Simulation summary

gaseous WCl⁻, anion of: tungsten monochloride
functional: ωB97M-V//ωB97X-D3(BJ)
ground-state spin multiplicity: 5

WB₄ (space group P6₃/mmc, No. 194)
functional: RPBE//rev-vdW-DF2
remark: not checked against measurements
formation energy: -0.23 eV per atom

amorphous SiO2 with 4.1 OH per nm², reaction O-H* + Ti(NMe2)4 → O-Ti(NMe2)3* + HNMe2 (Ti(NMe2)4 = tetrakis(dimethylamido)titanium) at a full inhibitor layer of bis(dimethylamino)dimethylsilane (bound by SiMe2(NMe2)2 + H* → SiC4H12N* + C2H7N; 2.1 per nm²), 1.45 nm² cell, gas at 10 Pa
functional: transition-state theory on optB88-vdW//r²SCAN+rVV10
remark: not checked against measurements; an unconfirmed saddle; one patch of a glass that a learned potential made; the slab has a lower form; with estimated vibrations
Arrhenius activation energy of the reaction from the adsorbed state (250 °C): 0.56 eV
log10 of the rate constant of the reaction from the adsorbed state in s⁻¹ (250 °C): 5.9
log10 of the reverse rate constant in s⁻¹ (250 °C): 10.8
log10 of the reaction probability per collision (250 °C): -4.7

adsorbed tantalum cluster of 6 atoms on single-layer MoS₂, most stable 3D or vertical isomer
functional: r²SCAN+rVV10
shortest Ta-Ta distance within the cluster: 2.37 Å
shortest distance to a surface S atom: 2.29 Å
net Bader charge on the cluster: 3.39 e
net Hirshfeld spin moment on the cluster: 1.0 μB
adhesion energy against the free cluster frozen in this shape (positive if bound): 8.98 eV

F-terminated wurtzite ZnO(101̄0) with 11.9 F/nm², ligand transfer F* + TiCl4 → Cl* + TiFCl3, which hands Cl to a top Zn atom (originally bonded to 4 F and 1 O; already with 1 Cl in place of as many F), surface unit cell of 1.34 nm²
functional: r²SCAN+rVV10
remark: this method missed its lab check on barriers; no saddle was found; the barrier from the intact adsorbed state is unknown; the surface is metastable, as it has a lower form
activation barrier (from the start of the path): 0.00 eV
overall barrier (largest rise from any state to a later one, desorption included): 0.92 eV

exit-channel complex of the gas-phase RuOF₄ + Al(CH₃)₃ → RuO(CH₃)F₃ + Al(CH₃)₂F ligand exchange, singlet state
functional: r²SCAN-D4//ωB97X-D3(BJ)
remark: not checked against measurements
enthalpy at 298 K relative to the separated reactants: -320.5 kJ/mol

nitrogen substituting for oxygen in amorphous indium gallium zinc oxide (In:Ga:Zn = 4:2:3), O site with Ga–O = 1.85 Å and In–O = 2.09, 2.14 Å before defect formation
functional: r2SCAN meta-GGA
remark: a learned potential made the glass; not checked against measurements, and a related check on crystals missed; a single hole may be bound too weakly; one site in one model; includes a lasting rearrangement of the glass
effective correlation energy U: 0.80 eV

non-bridging O bonded to one Hf near the a-HfO₂/1L WS₂ interface, 2.0 Å deep in a-HfO₂, measured from interface 1
functional: HSE06+D3(BJ)
remark: one site in one model; a metastable level; this method missed its lab check
transition level above valence band of monolayer WS2 (+1/0): 0.47 eV
transition level above valence band of monolayer WS2 (0/-1): 0.41 eV

SiClOC(CH₃)(CHC(CH₃)(O))(a) fragmentation to acac(a) + SiCl(a) on (111)-oriented CoSi₂ with a terminating layer of Si, acac: acetylacetonate
functional: harmonic transition-state theory on RPBE//rev-vdW-DF2
log10 of the forward rate constant in s⁻¹ (200 °C): 2.5
log10 of the forward rate constant in s⁻¹ (300 °C): 4.4
log10 of the forward rate constant in s⁻¹ (400 °C): 5.7
log10 of the backward rate constant in s⁻¹ (300 °C, per site at unit coverages): 0.4

bare (001) surface of monoclinic HfO₂, Cl atom (bonded to 2 Hf of the surface) of reacted SiMe3Cl (split into C3H9Si (on O) and Cl (on Hf)), surface coverage 0.95 nm⁻²
functional: HSE06 ΔSCF on r²SCAN+rVV10 geometries
remark: its lab check passed, but had no case like this; the surface is metastable, as it has a lower form; other products may be lower
core-level Cl 2p3/2 binding energy (from the vacuum level of the adsorbate-free surface, calibrated to one measured line): 204.36 eV

the gas-phase reaction BCpCl2 → BCpCl + Cl
functional: r²SCAN-D4//PBE0-D3(BJ)
remark: not checked against measurements
bond dissociation enthalpy at 298 K: 468.0 kJ/mol

gas-phase reaction NiCl2(tmeda) → NiCl2 + tmeda, tmeda: tetramethylethylenediamine
functional: PBE0-D3(BJ)
remark: not checked against measurements
bond dissociation enthalpy at 298 K: 224.5 kJ/mol
reaction entropy at 298 K and 1 bar: 181 J/(mol K)

O at the [11̄0]-tilt Σ3 (112) coherent twin boundary in body-centered cubic Mo, at interstitial sites, 8.22 atoms nm⁻² of solute
functional: LAK + Landauer transport
remark: the same calculation in r2SCAN missed its lab check on pure metals' clean boundaries; may not be converged
specific resistance added to the clean boundary's: 0.591 fΩ m²
specific resistance: 1.27 fΩ m²
mean electron reflection probability: 59.4 %
Landauer conductance per area: 0.4683 ×10¹⁵ S/m²

InGaZnO₄ in the amorphous state, In atom (neighbours O at 1.99, 2.04, 2.06 and 2.14 Å; nearest metal Zn at 3.09 Å; 2.47 Å from the defect) at an O vacancy (charge +2; the missing O was bonded to 2 In and 1 Ga; nearest metals In at 2.3 Å, In at 2.5 Å, Ga at 3.0 Å, In at 3.2 Å and Ga at 3.4 Å)
functional: HSE06 ΔSCF on r²SCAN geometries
remark: not checked against measurements; a learned potential made the glass; without the cell's charged background, about 0.2 eV higher per unit of positive charge
core-level In 3d binding-energy shift (relative to its element's mean in the defect-free film): 0.77 eV

gas-phase reaction TaCl4(NiPr2) → TaCl4(NHiPr) + propene
functional: r²SCAN-D4//PBE0-D3(BJ)
remark: not checked against measurements
activation enthalpy at 298 K (one step): 187.6 kJ/mol

N_O near the a-Al₂O₃/a-InGaZn₄O₇ interface, 6.4 Å deep in a-InGaZn₄O₇, measured from interface 1
functional: HISS
remark: one site in one model; a metastable level in HSE06; the glass itself may hold the carrier; includes a wider rearrangement of the stack; the same calculation in HSE06 missed its lab check
transition level above valence band of amorphous InGaZn4O7 (+1/0): 2.55 eV

orthorhombic Hf₀.₅Zr₀.₅O₂(100) slab supported on non-crystalline SiO₂, Si atom (bonded to 3 O at 1.55 to 1.56 Å; 2.1 Å from the defect's centre; 3.9 Å into the amorphous SiO2 from the interface) at an O vacancy (charge +2; 2.1 Å into the amorphous SiO2 from the interface) in a stack
functional: HSE06 ΔSCF
remark: atoms' shifts narrowly missed their lab check; one small model of the interface; the alloy is an ordered stand-in; includes a wider rearrangement of the stack; the frozen core made Si's shifts 12% too large in test molecules
core-level Si 2p binding-energy shift (relative to the mean line inside the amorphous SiO2 without the defect): 2.62 eV

Ta(NH₂)₂⁻ + NH₂ channel of dissociative attachment to Ta(NH₂)₃ in the gas phase
functional: CCSD(T)//ωB97X-D3(BJ)
remark: not checked against measurements
thermochemical threshold energy at 0 K: 3.96 eV

reactant complex of the gas-phase protolysis Ni(tmeda)Cl2 + N2H4 → Ni(NH2NH)(tmeda)Cl + HCl, triplet; tmeda: tetramethylethylenediamine
functional: ωB97X-V
Ni-Cl distance (bond that the reaction breaks): 2.31 Å
Ni-Cl Mayer bond order (bond that the reaction breaks): 0.68
H-N distance (bond that the reaction breaks): 1.02 Å
H-N Mayer bond order (bond that the reaction breaks): 0.97
Ni-N distance (bond that the reaction forms): 2.13 Å
Ni-N Mayer bond order (bond that the reaction forms): 0.43

Si(100)-2×1:H, with a single H on every dimer atom, reaction Si-H* + RuO4 → Si-(RuO4·H)*, supercell area 1.18 nm², p_gas = 10 Pa
functional: transition-state theory on rev-vdW-DF2//r²SCAN+rVV10
remark: this method missed its lab check on sticking probabilities; a lower path may exist; a lower, reacted state exists; an electron probably moves on adsorption; with estimated vibrations
log10 of the net rate per site in s⁻¹, ignoring competing reactions (150 °C): 1.6
log10 of the net rate per site in s⁻¹, ignoring competing reactions (250 °C): 1.4
log10 of the net rate per site in s⁻¹, ignoring competing reactions (350 °C): 1.2
log10 of the net rate per site in s⁻¹, ignoring competing reactions (450 °C): 1.2

CH₃OH/ScSi(010) (Sc/Si-terminated, axis convention c < a < b)
functional: RPBE//rev-vdW-DF2
remark: the same calculation in rev-vdW-DF2 missed its lab check on binding energies; the program warned about an electronic state
harmonic free energy of adsorption at 10 Pa (200 °C): 0.67 eV
harmonic free energy of adsorption at 10 Pa (300 °C): 0.90 eV
harmonic free energy of adsorption at 10 Pa (400 °C): 1.13 eV

clean Ru(0001) surface, RuO4 adsorbed on a full inhibitor layer of acetic acid (bound by AcOH → C2H3O2* + ½ H2; 7.6 per nm²), 1.57 nm² surface unit cell
functional: transition-state theory on r²SCAN+rVV10
remark: not checked against measurements; each molecule is taken to wait as the bound ion; the adsorbed precursor is ionized, so this holds only at about one per cell; with estimated vibrations
Arrhenius activation energy of molecular desorption (250 °C): 1.04 eV
log10 of the prefactor of molecular desorption in s⁻¹ (250 °C): 15.4
log10 of the rate constant of molecular desorption in s⁻¹ (150 °C): 3.0
log10 of the rate constant of molecular desorption in s⁻¹ (250 °C): 5.4
log10 of the rate constant of molecular desorption in s⁻¹ (350 °C): 7.0

a-Al₂O₃/a-In₃GaZn₂O₈ stack, In atom (bonded to 5 O at 2.10 to 2.20 Å; 0.6 Å into the amorphous Al2O3 from the interface) in a stack
functional: PBEsol ΔSCF on HSE06 geometries
remark: atoms' shifts narrowly missed their lab check; one small model of the interface; includes this model's interface dipole
core-level In 3d binding-energy shift (relative to the mean line inside the amorphous In3GaZn2O8): 0.39 eV
initial-state part of the In 3d shift (relative to the mean line inside the amorphous In3GaZn2O8): 0.13 eV
final-state (screening) part of the In 3d shift (relative to the mean line inside the amorphous In3GaZn2O8): 0.26 eV

H at an interstitial site in amorphous In-Zn oxide (In:Zn = 1:2 at. ratio), q = -1, hydroxyl site: O coordinated by Zn (1.94 Å), In (2.33 Å), In (2.47 Å), next O 1.74 Å away from H
functional: r2SCAN meta-GGA
remark: a learned potential made the glass; this method's wavenumbers just missed their lab check
harmonic O-H stretch wavenumber: 3418 cm-1
O-H bond length: 0.976 Å
Bader charge of H: 0.58 e